Calculated properties

* Sc<sub>4</sub>C<sub>3</sub> (I-43d, #220), temperature: 300, mass of: Sc, mass: 300.0: Boltzmann equation in r2SCAN+rVV10, with Sc's mass set to 300 mean lattice thermal conductivity at 300 K by the Boltzmann equation in r2SCAN, with one element's mass changed 9.63 W/(m K), lattice thermal conductivity in its best direction at 300 K by the Boltzmann equation in r2SCAN, with one element's mass changed 9.63 W/(m K), lattice thermal conductivity in its worst direction at 300 K by the Boltzmann equation in r2SCAN, with one element's mass changed 9.63 W/(m K), ratio of the best direction's lattice thermal conductivity to the worst's at 300 K by the Boltzmann equation in r2SCAN, with one element's mass changed 1.00, mean lattice thermal conductivity with one isotope of each element at 300 K by the Boltzmann equation in r2SCAN, with one element's mass changed 9.68 W/(m K), mean width of the phonons, as a share of their frequency, at 300 K by the Boltzmann equation in r2SCAN, with one element's mass changed 1.03 %
* PrMg4Ga2 (Cmmm): Meep, on r2SCAN wire-grid extinction ratio at 365 nm 25.6 dB, wire-grid transmittance at 365 nm 72 %
* HgZn<sub>2</sub>Te<sub>3</sub> (Cc, #9): Boltzmann equation in r2SCAN ratio of the best direction's lattice thermal conductivity to the worst's at 300 K by the Boltzmann equation in r2SCAN 1.31, lattice thermal conductivity in its worst direction at 300 K by the Boltzmann equation in r2SCAN 1.46 W/(m K), mean width of the phonons, as a share of their frequency, in r2SCAN at 300 K 2.3 %, mean lattice thermal conductivity at 300 K by the Boltzmann equation in r2SCAN 1.74 W/(m K)
* Y2AsO (Pmmn): r2SCAN, from the optical spectrum plasma energy of the free electrons 2.23 eV